Calculated properties

crystal  space group  system  theory  volume per atom [A^3/atom]
Mg2MnGa3  R-3m  -  r2SCAN  17
Ga8Se5S3  P3m1  P = 2 GPa  HSE06+D3  22
WCr2PtC  P4/mmm  (001) biaxial strain, ε = -0.5%  SevenNet-l3i5 (machine-learned potential)  12
SnGeSeTe  Pm  +1.5% biaxial strain in the (001) plane  r2SCAN+rVV10  29